Calculated properties

When MgH4S2Cl2 (C2/m) is calculated with r2SCAN+rVV10 shifted to the HSE06 gap, the onset of direct absorption at 1 per μm is 5.76 eV, the calculated onset above band gap is 0.91 eV, the onset of direct absorption at 10 per μm is 6.77 eV, the direct absorption at 589 nm is 0.00 per μm and the efficiency of an ideal solar cell 0.5 μm thick by direct absorption is 0.0 %.
We ran r2SCAN+rVV10 shifted to the HSE06 gap on Cs6HCl3F2 (C2/m) and found that its onset of direct absorption at 1 per μm is 4.85 eV, its calculated onset above band gap is 0.17 eV, its onset of direct absorption at 10 per μm is 5.36 eV, its direct absorption at 589 nm is 0.00 per μm and its efficiency of an ideal solar cell 0.5 μm thick by direct absorption is 0.0 %.
When CsLiLaCl5 (C2/c) is calculated with r2SCAN+rVV10 shifted to the HSE06 gap, the onset of direct absorption at 1 per μm is 6.33 eV, the calculated onset above band gap is 0.04 eV, the onset of direct absorption at 10 per μm is 6.47 eV, the direct absorption at 589 nm is 0.00 per μm and the efficiency of an ideal solar cell 0.5 μm thick by direct absorption is 0.0 %.
We ran r2SCAN+rVV10 shifted to the HSE06 gap on KPb2BiCl8 (P2/m) and found that its onset of direct absorption at 1 per μm is 4.12 eV, its calculated onset above band gap is 0.42 eV, its onset of direct absorption at 10 per μm is 4.23 eV, its direct absorption at 589 nm is 0.00 per μm and its efficiency of an ideal solar cell 0.5 μm thick by direct absorption is 0.0 %.
We ran r2SCAN+U shifted to the HSE06 gap on orthoferrite TmFeO3 (remark: 4f levels left out) and found that its onset of direct absorption at 1 per μm is 3.73 eV, its calculated onset above band gap is 0.06 eV, its onset of direct absorption at 10 per μm is 3.94 eV, its direct absorption at 589 nm is 0.00 per μm and its efficiency of an ideal solar cell 0.5 μm thick by direct absorption is 0.5 %.
When C12H12Br2CdN2 (C2/c) is calculated with r2SCAN+rVV10 shifted to the HSE06 gap, the onset of direct absorption at 1 per μm is 3.77 eV, the calculated onset above band gap is 0.03 eV, the onset of direct absorption at 10 per μm is 4.25 eV, the direct absorption at 589 nm is 0.00 per μm and the efficiency of an ideal solar cell 0.5 μm thick by direct absorption is 0.2 %.
We ran r2SCAN+U shifted to the HSE06 gap on BaCaMoF7 (P21/c) and found that its onset of direct absorption at 1 per μm is 6.76 eV, its calculated onset above band gap is 2.29 eV, its onset of direct absorption at 10 per μm is 8.22 eV, its direct absorption at 589 nm is 0.00 per μm and its efficiency of an ideal solar cell 0.5 μm thick by direct absorption is 0.0 %.
When KClO3 (Pnma) is calculated with r2SCAN shifted to the HSE06 gap, the onset of direct absorption at 1 per μm is 7.34 eV, the calculated onset above band gap is 0.01 eV, the onset of direct absorption at 10 per μm is 7.37 eV, the direct absorption at 589 nm is 0.00 per μm and the efficiency of an ideal solar cell 0.5 μm thick by direct absorption is 0.0 %.